formula	symmetry	system	functional	remark	result
RhAl	Pm$\bar{3}$m, cubic	(111) face, outer planes as cut: Rh/Al/Rh/Al at depths of 0.0/0.9/1.7/2.6 Å	rev-vdW-DF2	not checked against measurements	surface energy (at mid-range chemical potentials) 2.64 J/m²; surface energy (Al-poor limit) 2.16 J/m²; surface energy (Al-rich limit) 3.12 J/m²
abstraction reaction SiH$_4$ + H → SiH$_3$ + H$_2$ in the gas phase	-	-	transition-state theory with Eckart tunneling on ωB97M-V//ωB97X-D3(BJ)	-	log10 of the rate constant in cm³ molecule⁻¹ s⁻¹ (100 °C, high-pressure limit) -12.1; log10 of the rate constant in cm³ molecule⁻¹ s⁻¹ (200 °C, high-pressure limit) -11.6; log10 of the rate constant in cm³ molecule⁻¹ s⁻¹ (300 °C, high-pressure limit) -11.2; log10 of the rate constant in cm³ molecule⁻¹ s⁻¹ (400 °C, high-pressure limit) -11.0